DFT results

crystal	symmetry	case	functional	remark	result
NiPdK2H6	P-3m1	(11-20) surface, 11.2 Å film	LDA	-	density of electronic states g(E) within roughly 0.2 eV on either side of the Fermi level 0.074 states/eV per atom
PdMnS2	R-3m	(11-20) surface, 7.8 Å film	GGA-PBEsol	-	density of electronic states g(E) within roughly 0.2 eV on either side of the Fermi level 0.477 states/eV per atom; spin polarization near the Fermi level -21.49 %; highest spin moment of any atom 2.389 Bohr magnetons
Mn3Au4	I4/mmm	(110) surface, 4.7 Å film	GGA-PBEsol	not the ground state	density of electronic states g(E) within roughly 0.2 eV on either side of the Fermi level 0.628 states/eV per atom; spin polarization near the Fermi level -41.65 %; highest spin moment of any atom 4.091 Bohr magnetons
Al2GaPAs2	Immm	(001) surface, 11.3 Å film	LDA	-	density of electronic states g(E) within roughly 0.2 eV on either side of the Fermi level 0.299 states/eV per atom
Ga5Mn2	P4/mbm	(100) surface, 4.3 Å film	BEEF-vdW	-	density of electronic states g(E) within roughly 0.2 eV on either side of the Fermi level 0.722 states/eV per atom; highest spin moment of any atom 3.149 Bohr magnetons
Cu3Pt3Co	R3m	(11-20) surface, 5.3 Å film	GGA-PBEsol	-	density of electronic states g(E) within roughly 0.2 eV on either side of the Fermi level 1.122 states/eV per atom; spin polarization near the Fermi level -22.63 %; highest spin moment of any atom 1.868 Bohr magnetons
Ni2PdSi4	R-3m	(11-20) surface, 9.1 Å film	vdW-DF-cx	-	density of electronic states g(E) within roughly 0.2 eV on either side of the Fermi level 0.312 states/eV per atom
SrCo2Ga2	P4/nmm	-	OFR2	-	density of electronic states g(E) within roughly 0.2 eV on either side of the Fermi level 0.626 states/eV per atom
Au2ScSi	Cmcm	-	HSE	-	density of electronic states g(E) within roughly 0.2 eV on either side of the Fermi level 0.278 states/eV per atom
Sc5GeTe5	C2/m	(100) surface, 18.1 Å film	r²SCAN	-	density of electronic states g(E) within roughly 0.2 eV on either side of the Fermi level 0.395 states/eV per atom
InAg4	R-3m	(10-11) surface, 5.1 Å film	GGA-PBEsol	-	density of electronic states g(E) within roughly 0.2 eV on either side of the Fermi level 0.299 states/eV per atom
CuUGe	P-6m2	(11-20) surface, 8.2 Å film	GGA-PBEsol	-	density of electronic states g(E) within roughly 0.2 eV on either side of the Fermi level 2.551 states/eV per atom; spin polarization near the Fermi level 68.68 %; highest spin moment of any atom 2.217 Bohr magnetons
LaCo2As2	I4/mmm	(101) surface, 11.2 Å film	optB86b-vdW	-	density of electronic states g(E) within roughly 0.2 eV on either side of the Fermi level 0.630 states/eV per atom; spin polarization near the Fermi level 7.87 %; highest spin moment of any atom 0.746 Bohr magnetons
GaPd6Ca2	C2/m	-	r²SCAN	-	density of electronic states g(E) within roughly 0.2 eV on either side of the Fermi level 0.326 states/eV per atom
Zn4Pd2Pt3	P-3m1	-	HSE	-	density of electronic states g(E) within roughly 0.2 eV on either side of the Fermi level 0.214 states/eV per atom
Fe3Al (triiron aluminide)	-	(10-10)-oriented slab, about 9 Å thick ({10-10} on the underlying hexagonal axes)	LDA	-	density of electronic states g(E) within roughly 0.2 eV on either side of the Fermi level 1.110 states/eV per atom; spin polarization near the Fermi level 5.75 %; highest spin moment of any atom 1.988 Bohr magnetons